low-density amorphous structure of InGaZnO$_4$ at 5.53 grams per cubic centimetre, Zn atom (bonded to 4 O; 3.77 Å from the defect) at an O vacancy (charge +2; the missing O was bonded to 3 In; nearest metals In at 2.3 Å, In at 2.4 Å, In at 3.0 Å, Ga at 3.5 Å and In at 3.6 Å); r2SCAN (remark: such values missed their lab check; a learned potential made the glass; includes a lasting rearrangement of the glass; the sign means little, as η is near 1); ⁶⁷Zn quadrupolar coupling constant C_Q 24.2 MHz; quadrupolar asymmetry parameter η$_Q$ 1
the aqueous cleavage of the Si-O bond of SiF2-O in the ring SiF2O(SiH2O)4 (a cluster model of SiO2) by water, 3 further explicit waters, in pure water, associative path; r²SCAN-D4/SMD//B3LYP-D4 (remark: this method missed its lab check); ΔG of the reactant complex vs. separated reactants (25 °C) 16.6 kJ mol⁻¹; Gibbs free energy of the first transition state (Si-O bond formation) relative to the separated reactants at 25 °C 33.9 kJ mol⁻¹; Gibbs free energy at 25 °C of adduct intermediate Int1 referenced to the infinitely separated reactants 15.6 kJ mol⁻¹; relative Gibbs energy of the adduct INT2 (25 °C, separated reactants as zero) 24.7 kJ mol⁻¹; ΔG(INT3, adduct) vs. separated reactants at 25 °C 35.3 kJ mol⁻¹; Gibbs free energy of the product complex relative to the separated reactants at 25 °C 19.1 kJ mol⁻¹
splitting of SiH$_3$-OH at its Si-O bond by HF$_2$⁻ dissolved in water, extra explicit waters: 3, etchant: 1 M, mechanism: associative; r²SCAN-D4/SMD//B3LYP-D4 (remark: this method missed its lab check; no saddle was found, so a constrained structure stands in for it); ΔG‡ for Si-O bond cleavage via TS3 measured from the separated reactants at 25 °C 27.0 kJ mol⁻¹
single Sn atom on free-standing monolayer 1H-MoS$_2$ doped with O at both S sites of one column; r²SCAN+rVV10 (remark: this method missed its lab check); depth of the deepest binding site below the free-atom energy (positive if bound) 1.40 eV; transition-state energy for penetration relative to the free atom 4.13 eV; energy relative to bulk Sn at its deepest site 1.99 eV; ΔE$_{TS}$ for passing through the sheet (ref. bulk Sn) 7.52 eV; ΔE at the most stable site, relative to an adatom on the defect-free sheet -0.21 eV; energy change from an adatom on the pristine sheet to the transition state for crossing the sheet 5.32 eV
ordered Hf$_{0.5}$Zr$_{0.5}$O$_2$ (space group Pc, #7), nitrogen interstitial, polar orthorhombic phase, alternating Hf and Zr (001) planes, 0 charge state, 3-fold coordinated O site, C1 symmetry; HSE06 at r²SCAN's lattice; N–O bond length at the defect 1.331 angstrom
rock-salt MgO, pair made of a hydrogen interstitial and aluminum substituting for magnesium, most stable configuration of each charge state; DD-r²SCAN (remark: not checked against measurements); lowest principal value of the force dipole tensor at defect charge q = 0 (positive when it dilates the crystal) 4.2 eV; intermediate eigenvalue of the elastic dipole tensor in charge state 0 (positive for lattice expansion) 5.8 eV; maximum eigenvalue of the elastic dipole tensor P$_{ij}$ for q = 0 (positive = expansive) 12.0 eV
cobalt–iridium neutral-atom pair in isolation, lowest potential curve found, separated-atom asymptote set to zero; scalar-relativistic ωB97M-V (remark: not checked against measurements); two-body interaction energy at 0.35 Å separation 7425.3 eV; two-body interaction energy at 0.4 Å separation 5015.1 eV; two-body interaction energy at 0.45 Å separation 3507.3 eV; two-body interaction energy at 0.5 Å separation 2520.1 eV; two-body interaction energy at 0.6 Å separation 1348.9 eV; two-body interaction energy at 0.7 Å separation 730.1 eV
B$_2$H$_6$ at the OH-terminated 4H-SiC(0001) surface, one OH per topmost Si, coverage 1.02 × 10¹⁴ cm⁻², molecular state; r²SCAN+rVV10 (remark: an idealized termination); closest-contact distance between adsorbate H and surface O atoms not bonded to each other 2.43 angstrom; largest adsorption-induced change in B-H bond length 0.006 angstrom
(001) CuCl$_2$ surface, reaction Cu* + 2 Cl* + THF(g) → Cu vacancy + CuCl2(THF)(g) at a top Cu atom (originally bonded to 4 Cl), cell area 1.67 nm²; rev-vdW-DF2//r²SCAN+rVV10 (remark: not checked against measurements; a lower magnetic state may exist; its electronic state is in doubt); ΔE$_{rxn}$ per atom removed (overall reaction) 2.11 eV
bare Ir(111), C atom (in C9H15Pt; bonded to 3 C and Pt) of the adsorbed product of the step Pt(MeCp)Me3 → C9H15Pt* + H* (Pt(MeCp)Me3 dissociates at a C-H bond of the ring's methyl), coverage 0.98 per nm²; r²SCAN ΔSCF on r²SCAN+rVV10 geometries (remark: not checked against measurements; the product may have lower forms); core-level C 1s binding-energy shift (relative to C bonded to 3 C and Pt in gaseous Pt(MeCp)Me3, after adding the adsorbate-free surface's work function) 0.08 eV; initial-state part of the C 1s shift (relative to C bonded to 3 C and Pt in gaseous Pt(MeCp)Me3, after adding the adsorbate-free surface's work function) 2.66 eV; final-state (screening) part of the C 1s shift (relative to C bonded to 3 C and Pt in gaseous Pt(MeCp)Me3, after adding the adsorbate-free surface's work function) -2.58 eV
the gas-phase reaction SiH3(tBu) → SiH2 + isobutane; CCSD(T)//PBE0-D3(BJ) (remark: the same calculation in ωB97M-V missed its lab check); ΔH‡_298K for a single step 279.9 kJ mol⁻¹
amorphous In-Ga-Zn-O (In:Ga:Zn = 1:1:4), Zn atom (bonded to 5 O; 2.88 Å from the defect) at interstitial H (charge -1; as H on metal; nearest metals Zn at 1.7 Å, Zn at 1.8 Å, Zn at 2.2 Å, Zn at 2.7 Å and Zn at 2.9 Å); LAK on r²SCAN geometries (remark: such values missed their lab check; a learned potential made the glass; usually not the lowest form at this charge); ⁶⁷Zn quadrupolar coupling constant C_Q -17.7 MHz
gaseous RuO3, name: ruthenium trioxide; ωB97M-V//ωB97X-D3(BJ) (remark: not checked against measurements; unsure, as CCSD(T) disagrees; the double hybrid and the other functionals disagree); vertical detachment energy of the anion 3.37 eV
Si(100)-2×1 fully covered by Cl-Si-Si-Cl dimers, one impact of a neutral 35 eV Ar atom, incident along the normal, on a line that passes 1.91 Å from Si 1.2 Å below the top and 0.14 Å from Si 2.5 Å below the top, slab at 0 K, depths below the host's highest atom, negative above it; r²SCAN molecular dynamics (remark: one trajectory, not a mean); kinetic energy of the projectile at t = 1 fs 35.04 eV; kinetic energy of the projectile at t = 6 fs 34.95 eV; kinetic energy of the projectile at t = 11 fs 34.62 eV; kinetic energy of the projectile at t = 16.1 fs 33.89 eV; kinetic energy of the projectile at t = 21.2 fs 33.41 eV; kinetic energy of the projectile at t = 26.3 fs 33.69 eV
pseudomorphic Ir on bare TiC(100), 3 monolayers; r²SCAN+rVV10; E$_{vac}$ − E$_F$ 5.28 eV; minimum interatomic distance between the first monolayer and substrate C 1.97 angstrom; Bader charge per atom in the first layer -0.16 e; absolute value of the Hirshfeld-projected spin moment per atom, top layer 0.01 μ_B; d-band center of the top layer relative to the Fermi level -2.00 eV
electron-impact fragmentation of ReO$_2$Cl$_3$ gas into the cation ReOCl$_3$⁺ and the atomic anion O⁻; r²SCAN-D4//ωB97X-D3(BJ) (remark: not checked against measurements); thermochemical onset at 0 K 12.05 eV